DFT results

amorphous Si3N4 with 4.3 NH2 and 4.3 NH per nm², tricarbonyl(trimethylenemethane)ruthenium adsorbed on a full inhibitor layer of trichloro(propyl)silane (bound by Si(nPr)Cl3 + H* → SiC3H7Cl2* + HCl; 2.6 per nm²), 1.16 nm² cell | transition-state theory on r2SCAN+rVV10 (remark: not checked against measurements; one patch of a glass that a learned potential made; the slab has a lower form; with estimated vibrations) | Arrhenius activation energy of molecular desorption (250 °C): 0.51 eV | log10 of the prefactor of molecular desorption in s⁻¹ (250 °C): 17.6 | log10 of the rate constant of molecular desorption in s⁻¹ (150 °C): 11.5 | log10 of the rate constant of molecular desorption in s⁻¹ (250 °C): 12.7